* amorphous InGaZnO4 of low density (5.24 g/cm³), O atom (neighbours Ga at 1.91 Å (which has 4 O), Ga at 1.91 Å (4 O), In at 2.33 Å (5 O), In at 2.42 Å (6 O)), defect-free, quenched sample 5, 1 eV broadening, energy scale calibrated to ZnO's measured peak: r2SCAN with half a core hole (remark: such values missed their lab check; a learned potential made the glass) O K-edge XANES onset energy at σ = 0.25 Mb 532.39 eV, absorption-weighted mean photon energy ⟨E⟩ at the O K edge from 528 to 548 eV 538.74 eV, O K-edge XANES peak energy (peak 1 of 2) 534.4 eV, absorption peak position E$_{peak}$ at the O K edge (peak 2 of 2) 538.7 eV
* amorphous Ga-Zn-O with Ga:Zn = 2:1, O atom (neighbours Ga at 1.83 Å (which has 4 O), Ga at 1.88 Å (4 O), Zn at 2.06 Å (4 O); 2.06 Å from the defect) at an O vacancy (charge +2; the missing O was bonded to 3 Ga; nearest metals Ga at 2.1 Å, Ga at 2.1 Å, Ga at 2.6 Å, Ga at 2.8 Å and Zn at 2.9 Å), broadening = 1 eV, energy calibrated to expt. ZnO peak: r2SCAN with a full core hole (remark: such values missed their lab check; a learned potential made the glass) O K-edge XANES onset energy at σ = 0.25 Mb 532.46 eV, absorption-weighted mean photon energy ⟨E⟩ at the O K edge from 528 to 548 eV 538.44 eV, O K-edge XANES peak energy (peak 1 of 2) 534.1 eV, absorption peak position E$_{peak}$ at the O K edge (peak 2 of 2) 537.5 eV